- the gas-phase reaction SiCl3(CH2CH2CH3) + Si(NH2)(OSiH3)3 → SiCl2(NH2)(CH2CH2CH3) + SiCl(OSiH3)3, second reactant: a molecular model of an amino group on oxide; surface modeled: silicon oxynitride: ωB97X-D3(BJ) TS entropy at 298 K and 1 bar relative to separated reactants (singlet pathway, step 1 of 2) -243.4 J/(mol K), change in zero-point energy from the free reactants to the transition state of step 1 of 2 on the singlet surface 13.9 kJ mol⁻¹
- gas-phase reaction Al(CH3CH(CH3)O)(CH3)2 + HOSiH2OSiH2OH → Al(OSiH2OSiH2OH)(CH3CH(CH3)O)(CH3) + CH4, path: direct proton transfer from the second OH; second reactant: a molecular model of a pair of neighbouring silanols; surface modeled: silica: ωB97X-D3(BJ) TS entropy at 298 K and 1 bar relative to separated reactants (singlet pathway, step 2 of 2) -215.9 J/(mol K), change in zero-point energy from the free reactants to the transition state of step 2 of 2 on the singlet surface 1.7 kJ mol⁻¹
- gas-phase silylation Ir(acac)(cod) + Si2H6 → Ir(SiH3)(cod) + SiH3OC(CH3)(CHC(CH3)(O)), acac: acetylacetonate, cod: 1,5-cyclooctadiene: ωB97X-D3(BJ) TS entropy at 298 K and 1 bar relative to separated reactants (singlet pathway, step 1 of 2) -180.4 J/(mol K), change in zero-point energy from the free reactants to the transition state of step 1 of 2 on the singlet surface 8.0 kJ mol⁻¹
- gas-phase reaction between CoCl$_2$ and CH$_3$ yielding CoCl and CH$_3$Cl by abstraction: ωB97X-D3(BJ) transition-state entropy at 298 K and 1 bar (relative to the separated reactants, triplet path) -134.2 J/(mol K), zero-point contribution to the transition-state enthalpy (relative to the separated reactants, triplet path) 13.1 kJ/mol
- gas-phase ligand exchange Ni(CH2CHCH2)Cp + Al(CH3)3 → Ni(CH2CHCH2)(CH3) + Al(CH3)2Cp: ωB97X-D3(BJ) TS entropy at 298 K and 1 bar relative to separated reactants (singlet pathway, step 1 of 2) -196.9 J/(mol K), change in zero-point energy from the free reactants to the transition state of step 1 of 2 on the singlet surface 5.9 kJ mol⁻¹
- gas-phase ligand exchange Ir(acac)(cod) + AlH3 → IrH(cod) + AlH2(acac), acac: acetylacetonate, cod: 1,5-cyclooctadiene: ωB97X-D3(BJ) TS entropy at 298 K and 1 bar relative to separated reactants (singlet pathway, step 2 of 2) -161.4 J/(mol K), change in zero-point energy from the free reactants to the transition state of step 2 of 2 on the singlet surface 14.5 kJ mol⁻¹
- gas-phase ligand exchange Pt(MeCp)(CH3)3 + Al(CH3)3 → Pt(CH3)4 + Al(MeCp)(CH3)2: ωB97X-D3(BJ) TS entropy at 298 K and 1 bar relative to separated reactants (singlet pathway, step 1 of 2) -209.5 J/(mol K), change in zero-point energy from the free reactants to the transition state of step 1 of 2 on the singlet surface 8.1 kJ mol⁻¹
- the gas-phase reaction SiCl(CH3)3 + Si(CH3)(OSiH3)3 → Si(CH3)4 + SiCl(OSiH3)3, second reactant: a molecular model of a methyl; surface modeled: a low-k organosilicate: ωB97X-D3(BJ) (remark: another of the model's groups binds in the highest saddle, which may lie too low) TS entropy at 298 K and 1 bar relative to separated reactants (singlet pathway, step 1 of 2) -189.5 J/(mol K), change in zero-point energy from the free reactants to the transition state of step 1 of 2 on the singlet surface 4.1 kJ mol⁻¹
- gas-phase silylation Rh(C2H4)2Cp + SiH4 → Rh(C2H4)2(SiH3) + CpH: ωB97X-D3(BJ) TS entropy at 298 K and 1 bar relative to separated reactants (singlet pathway, step 1 of 2) -149.4 J/(mol K), change in zero-point energy from the free reactants to the transition state of step 1 of 2 on the singlet surface 3.3 kJ mol⁻¹
- the gas-phase oxidative addition Rh(acac) + SiH2Cl2 → Rh(SiH2Cl)(acac)Cl, acac: acetylacetonate: ωB97X-D3(BJ) (remark: a ground state's spin is unsure) TS entropy at 298 K and 1 bar relative to separated reactants (singlet pathway, step 2 of 2) -201.1 J/(mol K), change in zero-point energy from the free reactants to the transition state of step 2 of 2 on the singlet surface 4.6 kJ mol⁻¹
- gas-phase reaction Ru(C2H5)Cp(CO)2 + B(OH)(OSiH3)2 → Ru(OB(OSiH3)2)Cp(CO)2 + C2H6, second reactant: a molecular model of boron's hydroxyl; surface modeled: silica: ωB97X-D3(BJ) TS entropy at 298 K and 1 bar relative to separated reactants (singlet pathway, step 1 of 2) -187.5 J/(mol K), change in zero-point energy from the free reactants to the transition state of step 1 of 2 on the singlet surface -9.3 kJ mol⁻¹